{"formula": "monoclinic Ge₃PbSe₄", "sg": "Pm, #6", "xc": "r2SCAN+rVV10", "magnetic moment [μB per atom]": 0.0}
{"formula": "SrMgP3O2N5", "sg": "P21/c", "xc": "an estimate of Ce³⁺'s light (r2SCAN+U ΔSCF and a learned potential's force constants)", "predicted Stokes shift ΔS of the Ce³⁺ activator [eV]": 0.22, "estimated FWHM of each of the two Ce³⁺ emission bands at room temperature [meV]": 193}
{"formula": "orthorhombic ordered Mg₀.₇₅Hg₀.₂₅O", "sg": "Pmn2₁, #31", "xc": "r²SCAN", "bulk modulus B_0 [GPa]": 117}
{"formula": "orthorhombic CuLa₃Sn₂", "sg": "Pnma, #62", "case": "(201) surface", "xc": "r2SCAN+rVV10", "work function φ [eV]": 3.3}
{"formula": "defect chalcopyrite mercury gallium telluride", "case": "neutral gallium vacancy defect, gallium-rich environment", "xc": "r2SCAN+rVV10", "defect formation enthalpy ΔH_f [eV]": 2.4}
{"formula": "MnFeGaO4", "sg": "Imma", "xc": "r²SCAN", "cell volume per atom [A^3/atom]": 11}
{"formula": "SnBr2F2", "sg": "C2/c", "xc": "HSE", "computed lowest direct bandgap [eV]": 3.69, "computed SOC-corrected band gap [eV]": 3.60}
{"formula": "orthorhombic LaTe₄Y₂", "sg": "Cmcm, #63", "xc": "r2SCAN+rVV10", "modulus of rigidity (G) [GPa]": 23, "Young's modulus [GPa]": 59}
{"formula": "orthorhombic IrSm₃", "sg": "Pnma, #62", "xc": "r²SCAN", "formation energy [eV per atom]": -0.6}
{"formula": "triclinic Ir₇N₁₆W", "sg": "P1, #1", "xc": "r²SCAN", "cell volume per atom [A^3/atom]": 9}
{"formula": "orthorhombic Ba₃NSb", "sg": "Pnma, #62", "xc": "r²SCAN", "magnetic moment [μB per atom]": 0.0}
{"formula": "tetragonal HfNbO₄", "sg": "I4₁md, #109", "xc": "r2SCAN+rVV10", "formation energy [eV per atom]": -3.3}
{"formula": "hexagonal InSe₂TlY₄", "sg": "P6̄m2, #187", "case": "(101̄0) surface", "xc": "r²SCAN", "remark": "on the In side of (10−10), with the saddle 0.16 eV below the gas", "r2SCAN activation energy for NH₃ dissociation from the gas phase [eV]": 0.00}
{"formula": "beta-cadmium indium selenide", "sg": "I4̄, #82", "xc": "HSE", "computed bandgap [eV]": 1.9, "measured": "band gap = 1.3 eV (β, indirect, absorption edge)"}
{"formula": "tetragonal Cd₇Cu₁₆FeO₃₂", "sg": "I4̄, #82", "xc": "r2SCAN+U", "formation energy [eV per atom]": -0.9}
{"formula": "Sb4Te3Se3", "sg": "Cm", "xc": "r2SCAN+D4", "formation energy [eV per atom]": -0.2}
{"formula": "cubic InPt₆Zn", "sg": "Fm3̄m, #225", "xc": "r²SCAN", "modulus of rigidity (G) [GPa]": 73, "Young's modulus [GPa]": 197}
{"formula": "CuInAl4S8", "sg": "R3m", "xc": "r²SCAN", "cell volume per atom [A^3/atom]": 18}
{"formula": "orthorhombic Ge₈V₁₁", "sg": "Pnma, #62", "xc": "r²SCAN", "formation energy [eV per atom]": -0.4}
{"formula": "orthorhombic CaCd₂SSe₂", "sg": "Cmc2₁, #36", "xc": "r2SCAN+rVV10", "volumetric mass density [g/cc]": 4.31, "energy relative to the most stable decomposition products [meV atom⁻¹]": 139, "atomization energy per atom [eV per atom]": 3.40}
{"formula": "ThRu2B2", "sg": "Fddd", "xc": "GGA-PBEsol", "cell volume per atom [A^3/atom]": 15}
{"formula": "tetragonal GeHgRb₂Te₄", "sg": "I4̄2m, #121", "xc": "r2SCAN+rVV10", "cell volume per atom [A^3/atom]": 35}
{"formula": "Ba24NbMo7O48", "sg": "P1", "xc": "HSE", "computed bandgap [eV]": 2.4}
{"formula": "monoclinic AuSbTe", "sg": "C2/m, #12", "xc": "r2SCAN+rVV10", "volumetric mass density [g/cc]": 9.12, "energy relative to the most stable decomposition products [meV atom⁻¹]": 104, "atomization energy per atom [eV per atom]": 3.05, "D(E_F) [per eV per atom]": 0.23}